galena (PbS), point defect Cr_Pb, with the pure elements as reservoirs
functional: r2SCAN+rVV10 with HSE06 band edges
remark: not checked against measurements
formation energy for EF in the middle of the band gap: 0.19 eV
defect charge state q (EF at midgap): 1 e

rock salt PbSe [Fm3̄m], point defect Cᵢ, with the pure elements as reservoirs
functional: r2SCAN+rVV10 with HSE06 band edges
remark: a lower state may be missing; not checked against measurements
formation energy for EF in the middle of the band gap: 4.77 eV
defect charge state q (EF at midgap): 0.00 e

B-Nb2O5 [C2/c], Ag on Nb's site, with the pure elements as reservoirs
functional: HSE06
remark: a hybrid suits this metal reservoir poorly; not checked against measurements
formation energy for EF in the middle of the band gap: 11.84 eV
defect charge state q (EF at midgap): -3 e
formation energy in the +5 charge state with the Fermi level at the valence band maximum: 6.02 eV
formation energy in the +1 charge state with the Fermi level at the valence band maximum: 10.99 eV
formation energy in the -3 charge state with the Fermi level at the valence band maximum: 17.96 eV
formation energy in the -4 charge state with the Fermi level at the valence band maximum: 20.51 eV

cadmoselite (CdSe), point defect Kᵢ, with the pure elements as reservoirs
functional: rev-vdW-DF2 with HSE06 band edges
remark: a lower state may be missing; not checked against measurements
formation energy for EF in the middle of the band gap: -1.06 eV
defect charge state q (EF at midgap): 1 e

luzonite-type Ga0.75Al0.25As, Bi-for-Al substitution, atomically ordered alloy, each species in equilibrium with its pure elemental phase
functional: r2SCAN with HSE06 band edges
remark: not checked against measurements
formation energy for EF in the middle of the band gap: 2.94 eV
defect charge state q (EF at midgap): 1 e

CdMg₃Te₄ [P4̄3m], point defect Ge_Cd, an ordered alloy, with the pure elements as reservoirs
functional: rev-vdW-DF2 with HSE06 band edges
remark: not checked against measurements
formation energy for EF in the middle of the band gap: 1.34 eV
defect charge state q (EF at midgap): 0.00 e

ZnMgO₂ [Pmc2₁], point defect Pdᵢ, an ordered alloy, with the pure elements as reservoirs
functional: HSE06
remark: a lower state may be missing; a hybrid suits this metal reservoir poorly; not checked against measurements
formation energy for EF in the middle of the band gap: 3.84 eV
defect charge state q (EF at midgap): 1 e
formation energy in the +3 charge state with the Fermi level at the valence band maximum: 0.27 eV
formation energy in the +2 charge state with the Fermi level at the valence band maximum: 0.59 eV
formation energy in the +1 charge state with the Fermi level at the valence band maximum: 1.90 eV
formation energy in the 0 charge state with the Fermi level at the valence band maximum: 4.08 eV

ZrSiO₄ [I4₁/amd], point defect Re_Zr, with the pure elements as reservoirs
functional: rev-vdW-DF2 with HSE06 band edges
remark: not checked against measurements
formation energy for EF in the middle of the band gap: 9.35 eV
defect charge state q (EF at midgap): 1 e

GaAl3P4 [P-43m], Cd on Ga's site, an ordered alloy, with the pure elements as reservoirs
functional: rev-vdW-DF2 with HSE06 band edges
remark: not checked against measurements
formation energy for EF in the middle of the band gap: 1.20 eV
defect charge state q (EF at midgap): -1 e

ZnMgSe₂ [P4̄m2], point defect Cd_Mg, an ordered alloy, with the pure elements as reservoirs
functional: rev-vdW-DF2 with HSE06 band edges
remark: not checked against measurements
formation energy for EF in the middle of the band gap: 1.44 eV
defect charge state q (EF at midgap): 0.00 e

Ge4Se3S [P-1], O on S's site, an ordered alloy, with the pure elements as reservoirs
functional: rev-vdW-DF2 with HSE06 band edges
remark: not checked against measurements
formation energy for EF in the middle of the band gap: -1.14 eV
defect charge state q (EF at midgap): 0.00 e

alpha-As₂Se₃, point defect Te_Se, on the 4e site with 2 As neighbours at a mean 2.45 Å, with the pure elements as reservoirs
functional: r2SCAN+rVV10 with HSE06 band edges
remark: not checked against measurements
formation energy for EF in the middle of the band gap: 0.25 eV
defect charge state q (EF at midgap): 0.00 e

Ge₄SeS₃ [P1̄], point defect Si_S, an ordered alloy, on the 2i site with 3 Ge neighbours at a mean 2.44 Å, with the pure elements as reservoirs
functional: HSE06
remark: not checked against measurements
formation energy for EF in the middle of the band gap: 2.37 eV
defect charge state q (EF at midgap): -2 e
formation energy in the +4 charge state with the Fermi level at the valence band maximum: 1.72 eV
formation energy in the +2 charge state with the Fermi level at the valence band maximum: 1.94 eV
formation energy in the +1 charge state with the Fermi level at the valence band maximum: 2.27 eV
formation energy in the 0 charge state with the Fermi level at the valence band maximum: 2.63 eV

Zn₃MgSe₄ [P4̄3m], point defect Fe_Zn, an ordered alloy, with the pure elements as reservoirs
functional: HSE06
remark: a hybrid suits this metal reservoir poorly; not checked against measurements
formation energy for EF in the middle of the band gap: 0.36 eV
defect charge state q (EF at midgap): 0.00 e
formation energy in the +1 charge state with the Fermi level at the valence band maximum: -0.07 eV
formation energy in the 0 charge state with the Fermi level at the valence band maximum: 0.36 eV

AlSb, point defect Sr_Al, with the pure elements as reservoirs
functional: r2SCAN+rVV10 with HSE06 band edges
remark: not converged with the cell's size; not checked against measurements
formation energy for EF in the middle of the band gap: 0.57 eV
defect charge state q (EF at midgap): -1 e

cubic La2O3 [Ia-3], S on O's site, with the pure elements as reservoirs
functional: HSE06
remark: not checked against measurements
formation energy for EF in the middle of the band gap: 2.85 eV
defect charge state q (EF at midgap): 0.00 e
formation energy in the +2 charge state with the Fermi level at the valence band maximum: -0.72 eV
formation energy in the 0 charge state with the Fermi level at the valence band maximum: 2.85 eV
formation energy in the -1 charge state with the Fermi level at the valence band maximum: 7.39 eV

AlGa₇As₈ [F4̄3m], point defect Cd_Ga, an ordered alloy, on the 24g site with 4 As neighbours at a mean 2.46 Å, with the pure elements as reservoirs
functional: rev-vdW-DF2 with HSE06 band edges
remark: not checked against measurements
formation energy for EF in the middle of the band gap: 0.94 eV
defect charge state q (EF at midgap): -1 e

cubic ZnS, point defect Sr_Zn, with the pure elements as reservoirs
functional: HSE06
remark: not checked against measurements
formation energy for EF in the middle of the band gap: -0.56 eV
defect charge state q (EF at midgap): 0.00 e
formation energy in the 0 charge state with the Fermi level at the valence band maximum: -0.56 eV

GaAl7N8 [Cm], interstitial Pd, an ordered alloy, with the pure elements as reservoirs
functional: r2SCAN with HSE06 band edges
remark: a lower state may be missing; not converged with the cell's size; not checked against measurements
formation energy for EF in the middle of the band gap: 7.08 eV
defect charge state q (EF at midgap): 0.00 e

AlGaSb₂ [P4̄m2], point defect Gd_Al, an ordered alloy, with the pure elements as reservoirs
functional: r2SCAN+rVV10 with HSE06 band edges
remark: the guest's 4f shell is frozen; not checked against measurements
formation energy for EF in the middle of the band gap: 0.13 eV
defect charge state q (EF at midgap): 0.00 e

tausonite (TiSrO₃), point defect Ca_Sr, with the pure elements as reservoirs
functional: rev-vdW-DF2 with HSE06 band edges
remark: not checked against measurements
formation energy for EF in the middle of the band gap: 0.24 eV
defect charge state q (EF at midgap): 0.00 e

YAG (Al₅Y₃O₁₂), point defect Co_Y, with the pure elements as reservoirs
functional: HSE06
remark: a hybrid suits this metal reservoir poorly; not checked against measurements
formation energy for EF in the middle of the band gap: 6.66 eV
defect charge state q (EF at midgap): -1 e
formation energy in the +2 charge state with the Fermi level at the valence band maximum: 6.88 eV
formation energy in the +1 charge state with the Fermi level at the valence band maximum: 7.29 eV
formation energy in the 0 charge state with the Fermi level at the valence band maximum: 8.01 eV
formation energy in the -1 charge state with the Fermi level at the valence band maximum: 9.80 eV

AlIn₃As₄ [P4̄3m], point defect Te_As, an ordered alloy, with the pure elements as reservoirs
functional: HSE06
remark: not checked against measurements
formation energy for EF in the middle of the band gap: -0.18 eV
defect charge state q (EF at midgap): 1 e
formation energy in the +1 charge state with the Fermi level at the valence band maximum: -0.70 eV

wurtzite InN [P63mc], Ca on In's site, with the pure elements as reservoirs
functional: rev-vdW-DF2 with HSE06 band edges
remark: an unsure finite-size correction; not checked against measurements
formation energy for EF in the middle of the band gap: -0.13 eV
defect charge state q (EF at midgap): -1 e